| compound | symmetry | functional | static dielectric constant | observed |
|---|---|---|---|---|
| Y2IrO6 | P21/c | r2SCAN and HSE06 | 16 | - |
| K2SrV4O12 | P4/nbm | r2SCAN meta-GGA | 8 | - |
| Al2Te5 | Cmc21 | r2SCAN and r2SCAN+rVV10 | 31 | - |
| ScSbSe3 | R3m | r2SCAN and r2SCAN+rVV10 | 38 | - |
| beta-silver monoiodide | P63mc | r2SCAN and r2SCAN+rVV10 | 6 | static permittivity 7 (β, wurtzite) |
| Ca2NiMnO6 | P312 | r2SCAN+U and HSE06 | 11 | - |
| K2NiF4-type K2MgF4 | - | r2SCAN meta-GGA | 6 | - |
| Dy3FeGaS7 | P63 | r2SCAN and HSE06 | 16 | - |
| MgGa2S4 (magnesium gallium sulfide) | C2/c | r2SCAN meta-GGA | 9 | - |
| PuOBr (plutonium(III) oxybromide) | P4/nmm | r2SCAN and PBEsol+U | 25 | - |
| Ti(IO3)4 | P-1 | r2SCAN meta-GGA | 29 | - |
| AgZnNi2F8 | C2/m | r2SCAN+U and HSE06 | 6 | - |